| compound | space group | system | method | remark | electron affinity χ [eV] | lab value |
|---|---|---|---|---|---|---|
| BAlN2 | Pmn21 | (010) surface, 20.2 Å film | r²SCAN | - | 4.7 | - |
| Sn2GeSe6 | - | sheet | GGA-PBEsol | - | 5.5 | - |
| rhombohedral InAlPSb(11-20) surface | R3m | 8.4 Å slab | r²SCAN | - | 4.0 | - |
| zinc-blende GaSb | F-43m | (110) surface, 13.0 Å film | PBEsol+D3(BJ) | - | 3.9 | electron affinity 4.06 eV (single crystal, (110) face, photoelectric threshold minus gap) |
| rhombohedral NaAgClBr(11-20) surface | R3m | 4.1 Å slab | GGA-PBEsol | - | 3.1 | - |
| rhombohedral Li2NbBiO6(11-20) surface | R-3 | 10.5 Å slab | GGA-PBE | - | 6.3 | - |
| cubic NaO3Br(001) surface | P213 | 6.7 Å slab | r²SCAN | doubtful | 2.0 | - |
| Cd2HgS2Se | Cm | (010) surface, 6.2 Å film | r²SCAN | - | 4.2 | - |
| tetragonal ScInN2(110) surface | P4/mmm | 9.1 Å slab | revPBE | - | 3.3 | - |
| stishovite (SiO2) | - | (110) surface plane, 14.7 Å slab | GGA-PBE | - | 3.9 | SiO2 (amorphous): electron affinity 0.9 eV (300 K, approximate) |
| monoclinic Bi4S3Te3 | C2/m | nanosheet, layer count 1 | LDA | - | 5.2 | - |
| trigonal Pt4SeS7 | P3m1 | nanosheet, 2-layer slab | r2SCAN+D3(BJ) | doubtful | 5.0 | - |
| monoclinic InGa2Al3As6(010) surface | Cm | 18.3 Å slab | HSE06@PBE | - | 4.0 | - |
| WZ GaAs(11-20) surface | - | 6.0 Å slab | HSE06 | - | 4.2 | GaAs (F-43m): electron affinity 4.07 eV (p-type) |
| GaP(110) surface | - | 17.3 Å slab | GGA-PBEsol | - | 4.3 | electron affinity 3.45 eV (single crystal, (110) face, cleaved surface, approximate preliminary value, photoemission) |
| WTe2 | - | nanosheet | GGA-PBE | - | 3.5 | - |
| orthorhombic Ga3As2Sb(100) surface | Imm2 | 8.3 Å slab | PBE0@PBE | - | 3.4 | - |
| hexagonal WSeTe | P63mc | nanosheet, layer count 1 | GGA-PBE | doubtful | 4.0 | - |
| CdSe | - | (10-10)-oriented film, approximately 8 Å thick | GGA-PBE | - | 4.4 | - |
| Ta2O5 | Cmmm | (010) surface, 13.0 Å film | GGA-PBEsol | - | 4.7 | Ta2O5 (phase not stated): electron affinity 3.3 eV |
| monoclinic MoSSe | Cm | nanosheet, 2-layer slab | rev-vdW-DF2 | doubtful | 4.4 | - |
| Al4PN3 | - | nanosheet | revTPSS | - | 3.1 | - |
| chalcopyrite CdGeAs2(110) surface | I-42d | 12.6 Å slab | r²SCAN | - | 4.4 | - |
| tetragonal SnGeO4(110) surface | I41md | 6.9 Å slab | LDA | - | 6.6 | - |